{"compound": "SnHg3Se4", "space_group": "No. 121", "system": "(100) surface, thickness t = 15.7 Å", "method": "WC", "ionization potential (IP) [eV]": 4.52}
{"compound": "CaPb2SnTe3S", "space_group": "No. 6", "method": "MACE-MPA-0 (machine-learned potential)", "highest phonon frequency at q = 0 for the cell used in the calculation [cm^-1]": 172.2, "ΔH_mix relative to CaPb2SnTe4 (P2/m) and CaPb2SnS4 (P2/m) [meV/atom]": 25.22}
{"compound": "ilmenite-type nickel titanium trioxide", "system": "(11-20) surface, thickness t = 10.0 Å", "method": "LDA+U", "remark": "not the ground state", "CBM depth below vacuum [eV]": 4.65}
{"compound": "Fe4RhPt", "space_group": "No. 216", "system": "neutral vacancy on the rhodium sublattice, supercell size: 24 atoms", "method": "vdW-DF-cx", "electronic DOS in a window of about ±0.4 eV centered on the Fermi energy [states/eV per atom]": 1.080, "spin polarization near the Fermi level [%]": 9.62, "M_tot per cell [μ_B]": 41.93, "largest local spin magnetic moment μ_spin [μ_B]": 2.371}
{"compound": "Rb2NiBr4Cl2", "space_group": "No. 139", "system": "substitutional cobalt impurity at the nickel site, substitution level 1/4", "method": "PBEsol", "substitution energy [eV]": -0.02}
{"compound": "MgSnSi2O7", "space_group": "No. 5", "system": "substitutional aluminum impurity at the silicon site, substitution level 1/6", "method": "HSE06", "calculated largest eigenvalue gap in the neighborhood of the Fermi level [eV]": 3.218, "calculated energy gap between occupied and unoccupied states [eV]": 2.109, "M_tot per cell [μ_B]": 1, "largest local spin magnetic moment μ_spin [μ_B]": 0.403}
{"compound": "La4RuCu3", "space_group": "Pmm2", "method": "r2SCAN", "Debye temperature from elastic constants [K]": 163.4}
{"compound": "NaIrS2", "space_group": "No. 164", "method": "LDA", "calculated energy band gap [eV]": 0.99}
{"compound": "LaCuS2", "space_group": "No. 156", "system": "(11-20) surface, thickness t = 10.1 Å", "method": "TASK", "CBM depth below vacuum [eV]": 1.58}
{"compound": "AuCuSn3", "space_group": "P-1", "system": "(110) surface, 7.6 Å film", "method": "HSEsol", "work function [eV]": 4.25}
{"compound": "In5GaSe3S3", "space_group": "No. 1", "system": "neutral antisite selenium on the sulfur sublattice (site 3 of 3), relative to the pure elements, supercell of 36 atoms", "method": "vdW-DF2", "remark": "doubtful: it includes the strain energy of another functional's geometry", "E_form [eV]": 0.38}
{"compound": "Pu (plutonium)", "space_group": "No. 70", "system": "(010) surface, thickness t = 6.9 Å", "method": "r²SCAN+SOC", "remark": "doubtful: it includes the strain energy of another functional's geometry", "specific surface energy [J m⁻²]": 1.90}
{"compound": "SrMoNiP2", "space_group": "No. 119", "system": "(100) surface, thickness t = 7.8 Å", "method": "TM", "work function [eV]": 3.90}
{"compound": "SrLa2Ag", "space_group": "No. 99", "method": "r2SCAN", "V/N [Å³/atom]": 35.1}
{"compound": "Mg5VO6", "space_group": "No. 12", "method": "r2SCAN", "largest local spin magnetic moment μ_spin [μ_B]": 2.374}
{"compound": "ordered FeS0.5Se0.5", "space_group": "No. 99", "system": "substitutional chlorine impurity at the sulfur site, substitution level 1/8", "method": "LDA", "remark": "doubtful", "electronic DOS in a window of about ±0.4 eV centered on the Fermi energy [states/eV per atom]": 0.688}